Simulation summary

Crystal  System  Method  Remark  Result
P-doped SnO2 (P42/mnm, 6.25% of Sn sites substituted, 1.7×10²¹ cm⁻³)  regularly spaced neutral dopants, constrained to the pristine r2SCAN cell, no SO coupling  r²SCAN  not checked against measurements  shift of the valence band edge on doping (aligned at the host's cores) 0.142 eV; spectral weight kept by the valence band edge 86 %; share of the valence band edge on P 0.0 %; shift of the conduction band edge on doping (aligned at the host's cores) -0.339 eV; spectral weight kept by the conduction band edge 95 %; share of the conduction band edge on P 4.0 %
F-43m phase of InP with S-for-P substitution at 6.25% of the P positions (doping level 1.2×10²¹ cm⁻³)  periodically repeated neutral impurity, at the pure host's r2SCAN+rVV10 lattice constants, SOC not included  r²SCAN  not checked against measurements  shift of the valence band edge on doping (aligned at the host's cores) -0.122 eV; spectral weight kept by the valence band edge 96 %; share of the valence band edge on S 2.4 %; shift of the conduction band edge on doping (aligned at the host's cores) -0.194 eV; spectral weight kept by the conduction band edge 96 %; share of the conduction band edge on S 3.1 %
β-phase Ga2O3 (C2/m) doped on Ga sites to W/(W + Ga) = 1.67 at.% (6.3×10²⁰ W atoms/cm³)  ordered array of neutral impurities, 6 nearest-neighbor O, pure host's r2SCAN lattice, local symmetry C_s, spin-orbit coupling neglected  LAK on r2SCAN geometries  not checked against measurements; dopant states pin the Fermi level, so the carrier count is an estimate  shift of the valence band edge on doping (aligned at the host's cores) -0.016 eV; spectral weight kept by the valence band edge 99 %; share of the valence band edge on W 0.0 %; spin splitting of the valence band edge (minority minus majority) 0.008 eV; shift of the conduction band edge on doping (aligned at the host's cores) 0.045 eV; spectral weight kept by the conduction band edge 88 %
Sb-doped 3C-SiC (F-43m) with 3.12% of the Si sites substituted (1.5×10²¹ cm⁻³)  regularly spaced neutral dopants, constrained to the pristine r2SCAN cell, no SO coupling  TASK on r2SCAN geometries  not checked against measurements  shift of the valence band edge on doping (aligned at the host's cores) -0.065 eV; spectral weight kept by the valence band edge 99 %; share of the valence band edge on Sb 1.5 %; shift of the conduction band edge on doping (aligned at the host's cores) -0.115 eV; spectral weight kept by the conduction band edge 99 %; share of the conduction band edge on Sb 8.1 %
Fd-3m Ge_(1−x)C_x with x = 0.463% (2.0×10²⁰ substitutional C atoms per cm³)  periodically doped with neutral impurities, r2SCAN cell parameters from before doping, excluding SOC, CB edge read at the L point  r²SCAN  not checked against measurements  shift of the valence band edge on doping (aligned at the host's cores) -0.008 eV; spectral weight kept by the valence band edge 99 %; share of the valence band edge on C 0.4 %; shift of the conduction band edge on doping (aligned at the host's cores) -0.033 eV; spectral weight kept by the conduction band edge 97 %; share of the conduction band edge on C 0.8 %
ZnO (P63mc) at a doping level of 2.6×10²¹ cm⁻³ (6.25% substitution of Zn by Ca)  regularly spaced neutral dopants, constrained to the pristine r2SCAN cell, no SO coupling  LAK on r2SCAN geometries  not checked against measurements  shift of the valence band edge on doping (aligned at the host's cores) -0.008 eV; spectral weight kept by the valence band edge 89 %; share of the valence band edge on Ca 0.4 %; shift of the conduction band edge on doping (aligned at the host's cores) 0.155 eV; spectral weight kept by the conduction band edge 93 %; share of the conduction band edge on Ca 1.1 %
Ge (Fd-3m) with Ga on 3.12% of the Ge sites (1.4×10²¹ cm⁻³)  periodic array of neutral dopants, at the undoped r2SCAN lattice, no spin-orbit coupling, conduction band edge taken at L  TASK on r2SCAN geometries  not checked against measurements  shift of the valence band edge on doping (aligned at the host's cores) 0.166 eV; spectral weight kept by the valence band edge 97 %; share of the valence band edge on Ga 4.1 %; shift of the conduction band edge on doping (aligned at the host's cores) 0.132 eV; spectral weight kept by the conduction band edge 97 %; share of the conduction band edge on Ga 2.2 %
F-43m phase of InAs with Sc-for-In substitution at 6.25% of the In positions (doping level 1.1×10²¹ cm⁻³)  periodically repeated neutral impurity, at the pure host's r2SCAN+rVV10 lattice constants, SOC not included  LAK on r2SCAN geometries  not checked against measurements  shift of the valence band edge on doping (aligned at the host's cores) -0.141 eV; spectral weight kept by the valence band edge 90 %; share of the valence band edge on Sc 5.7 %; shift of the conduction band edge on doping (aligned at the host's cores) 0.192 eV; spectral weight kept by the conduction band edge 93 %; share of the conduction band edge on Sc 1.1 %
P6₃mc phase of GaN with 1.39% of its nitrogen atoms replaced by germanium (6.1×10²⁰ cm⁻³)  regularly spaced neutral dopants, constrained to the pristine r2SCAN cell, no SO coupling  LAK on r2SCAN geometries  not checked against measurements  shift of the valence band edge on doping (aligned at the host's cores) -0.059 eV; spectral weight kept by the valence band edge 76 %; share of the valence band edge on Ge 0.7 %; spin splitting of the valence band edge (minority minus majority) 0.013 eV; shift of the conduction band edge on doping (aligned at the host's cores) 0.054 eV; spectral weight kept by the conduction band edge 96 %
2H-phase MoSe2 (P63/mmc) with 2.08% As-for-Se substitution (dopant concentration 6.7×10²⁰ cm⁻³)  layered crystal in bulk form, neutral dopant superlattice, r2SCAN+rVV10 cell parameters of the undoped host, SOC excluded  HSE06 on r2SCAN+rVV10 geometries  not checked against measurements  shift of the valence band edge on doping (aligned at the host's cores) 0.131 eV; spectral weight kept by the valence band edge 93 %; share of the valence band edge on As 3.4 %; shift of the conduction band edge on doping (aligned at the host's cores) 0.031 eV; spectral weight kept by the conduction band edge 99 %; share of the conduction band edge on As 0.1 %
2H-WS2 (P63/mmc) with Cl on 6.25% of the S sites (2.3×10²¹ cm⁻³)  bulk layered crystal, periodic array of neutral dopants, at the undoped r2SCAN+rVV10 lattice, no spin-orbit coupling  r2SCAN on r2SCAN+rVV10 geometries  not checked against measurements  shift of the valence band edge on doping (aligned at the host's cores) -0.071 eV; spectral weight kept by the valence band edge 97 %; share of the valence band edge on Cl 0.5 %; shift of the conduction band edge on doping (aligned at the host's cores) -0.217 eV; spectral weight kept by the conduction band edge 82 %; share of the conduction band edge on Cl 4.3 %
β-phase Ga2O3 (C2/m) doped on Ga sites to Hf/(Hf + Ga) = 2.5 at.% (9.5×10²⁰ Hf atoms/cm³)  dopants: neutral and periodic, site neighbors: 6 O, lattice: undoped r2SCAN, SOC: off  HSE06 on r2SCAN geometries  not checked against measurements  shift of the valence band edge on doping (aligned at the host's cores) -0.038 eV; spectral weight kept by the valence band edge 96 %; share of the valence band edge on Hf 0.0 %; shift of the conduction band edge on doping (aligned at the host's cores) -0.069 eV; spectral weight kept by the conduction band edge 99 %; share of the conduction band edge on Hf 0.7 %
SiGe (space group F-43m) doped with 8.7×10²⁰ cm⁻³ C occupying 3.7% of the Ge sublattice  atomically ordered alloy, neutral dopants on a regular lattice, r2SCAN cell of the dopant-free crystal, SOC off  TASK on r2SCAN geometries  not checked against measurements  shift of the valence band edge on doping (aligned at the host's cores) -0.014 eV; spectral weight kept by the valence band edge 96 %; share of the valence band edge on C 1.1 %; shift of the conduction band edge on doping (aligned at the host's cores) -0.087 eV; spectral weight kept by the conduction band edge 76 %; share of the conduction band edge on C 5.9 %
monoclinic β polymorph of Ga2O3 (C2/m) with Ga-site Ce doping (site fraction 4.17%, dopant density 1.6×10²¹/cm³)  ordered array of neutral impurities, 6 nearest-neighbor O, pure host's r2SCAN lattice, local symmetry C_s, spin-orbit coupling neglected  TASK on r2SCAN geometries  not checked against measurements; dopant states pin the Fermi level, so the carrier count is an estimate  shift of the valence band edge on doping (aligned at the host's cores) -0.027 eV; spectral weight kept by the valence band edge 55 %; share of the valence band edge on Ce 1.8 %; spin splitting of the valence band edge (minority minus majority) 0.001 eV; shift of the conduction band edge on doping (aligned at the host's cores) 0.135 eV; spectral weight kept by the conduction band edge 90 %
InAs (F-43m) with C on 6.25% of the In sites (1.1×10²¹ cm⁻³)  periodic array of neutral dopants, at the undoped r2SCAN+rVV10 lattice, no spin-orbit coupling  r²SCAN  not checked against measurements; its carriers are neither clearly free nor bound  shift of the valence band edge on doping (aligned at the host's cores) -0.058 eV; spectral weight kept by the valence band edge 88 %; share of the valence band edge on C 0.8 %
SnO2 (P42/mnm) with Ge on 4.17% of the Sn sites (1.1×10²¹ cm⁻³)  periodic array of neutral dopants, at the undoped r2SCAN lattice, no spin-orbit coupling  TASK on r2SCAN geometries  not checked against measurements  shift of the valence band edge on doping (aligned at the host's cores) 0.064 eV; spectral weight kept by the valence band edge 97 %; share of the valence band edge on Ge 0.0 %; shift of the conduction band edge on doping (aligned at the host's cores) -0.079 eV; spectral weight kept by the conduction band edge 99 %; share of the conduction band edge on Ge 3.0 %